Formula, Symmetry, System, Method, Remark, Maximum magnetic moment per atomic site [μ_B], Algebraically smallest magnetic moment on any atom (largest moment defined as positive) [μ_B], Summed site magnetic moments Σm_i per 7-atom cell [μ_B]
rhodium (Rh), Fm-3m, "substrate-free layer, 0.66 nm thick, parallel to the (111) plane, 3 atomic layers, with 8 O atoms/nm² adsorbed in an ordered layer on the top face", RPBE on rescaled r2SCAN geometries, functionals differ widely on its moments, 0.24, 0.00, 0.61